Simulation summary

Compound & System & Method & Remark & Quadrupole coupling C_Q of ¹⁷O [MHz] & Field-gradient asymmetry η \\
\hline
amorphous InGaZnO4 & O atom (bonded to 1 In, 1 Ga and 1 Zn; to 2 In, 1 Ga and 1 Zn without the defect; 2.59 Å from the defect) at interstitial H (charge -1; as a hydroxyl; nearest metals Zn at 2.4 Å, Ga at 2.4 Å, Zn at 2.5 Å, In at 2.7 Å and In at 2.8 Å) & r²SCAN & such values missed their lab check; a learned potential made the glass; metals trap two of the electrons, and in HSE06 such forms are almost never as stable as charge +1 & 4.91 & 0.59 \\